Computed values

Formula  System  Method  Remark  Unrelaxed trap level (-1 → 0, initial-state geometry) above the valence band top of amorphous In3GaZn2O8 [eV]  Ionic relaxation energy in charge state 0 after a vertical transition from charge state -1 [eV]  Mass-weighted displacement ΔQ between charge states 0 and -1 [amu^½ Å]
N interstitial near the amorphous HfO2/amorphous In3GaZn2O8 interface  0.6 Å into the amorphous In3GaZn2O8 from interface 2, bonded to 2 O at charge +3, bonded to 2 Hf + 1 In + 1 O at charge -1  HSE06  one site in one model; one charge is only metastable; the glass itself may hold the carrier; includes a wider rearrangement of the stack; this method missed its lab check; includes rebonding  1.05  1.50  6.8